Simulation summary

At the PBEsol level, a (100) thin film of Pd₂Au₆Al (about 14 Å thick (on the ordered crystal's own axes), with Ag for the outermost Au) shows an average nearest-neighbor distance ⟨d_NN⟩ of 2.670 Å, a vertical distance between the top and bottom atoms of 12.85 Å and a nearest-neighbour separation between a substitutional atom and the host film of 2.777 Å. According to r2SCAN, a (100)-oriented surface of BaPd₂Ag₄ (I4/mmm) (3.5 Å film) has an average nearest-neighbor distance ⟨d_NN⟩ of 2.846 Å, a height difference between the highest and lowest nuclei in the film of 2.738 Å and a shortest nearest-neighbor distance of 2.738 Å. According to r2SCAN, a (110)-oriented surface of BiAsSe (Pnma) (7.0 Å film) has an average nearest-neighbor distance ⟨d_NN⟩ of 2.595 Å, a height difference between the highest and lowest nuclei in the film of 6.561 Å and a shortest nearest-neighbor distance of 2.398 Å. According to r2SCAN, a (110)-oriented surface of Ca₃Al₂Ge₄ (C2/m) (7.7 Å film) has an average nearest-neighbor distance ⟨d_NN⟩ of 2.672 Å, a height difference between the highest and lowest nuclei in the film of 6.599 Å and a shortest nearest-neighbor distance of 2.463 Å.